Calculated properties

the second intermediate in the aqueous cleavage of the Ge-O bond of Ge(OH)3-OSi(OH)3 (a cluster model of SiGe's oxide) by water, 3 further explicit waters, in pure water, associative path; at this point: adduct | ωB97M-V/SMD//B3LYP-D4 | Ge-O Wiberg bond order (bond to the leaving group): 0.55 | intrinsic atomic orbital charge on the central Ge: 1.72 e | intrinsic atomic orbital charge on the leaving O: -1.02 e
first transition state in the aqueous cleavage of the Ge-O bond of Ge(OH)3-OSiH3 (a cluster model of SiGe's oxide) by water (helped by NH3), 3 further explicit waters, etchant at 1 mol/L, associative path; at this point: Ge-O forms and H transfer | ωB97M-V/SMD//B3LYP-D4 | Ge-O Wiberg bond order (bond to the leaving group): 0.62 | intrinsic atomic orbital charge on the central Ge: 1.72 e | intrinsic atomic orbital charge on the leaving O: -1.01 e | Ge-O Wiberg bond order (forming bond): 0.32
the first transition state in the aqueous cleavage of the Ge-O bond of Ge(OH)2F-OGe(OH)3 (a cluster model of GeO2) by water, 3 further explicit waters, in pure water, associative path; at this point: Ge-O forms | ωB97M-V/SMD//B3LYP-D4 | Ge-O Wiberg bond order (bond to the leaving group): 0.76 | intrinsic atomic orbital charge on the central Ge: 1.83 e | intrinsic atomic orbital charge on the leaving O: -0.93 e | Ge-O Wiberg bond order (forming bond): 0.09
third transition state for Ge–O bond cleavage in Ge(OGeH<sub>3</sub>)(OH)<sub>2</sub>-OGeH<sub>3</sub> (GeO<sub>2</sub> cluster model) by HF in water, 3 further explicit waters, etchant at 1 mol/L, associative path; at this point: Ge-O breaks | ωB97M-V/SMD//B3LYP-D4 | Ge-O Wiberg bond order (bond to the leaving group): 0.11 | intrinsic atomic orbital charge on the central Ge: 1.79 e | intrinsic atomic orbital charge on the leaving O: -0.85 e